Task: estimate the r2SCAN result for Y3Mg3CuZnAl in P-6.
Answer: magnitude of e²qQ/h at the Zn site 1.35 MHz, highest-frequency Zn NQR line 0.404 MHz, aluminum electric field gradient (Vzz) 0.30 ×10²¹ V/m², EFG asymmetry parameter η at the Al site 0.00, magnitude of e²qQ/h at the Al site 1.06 MHz and highest-frequency Al NQR line 0.319 MHz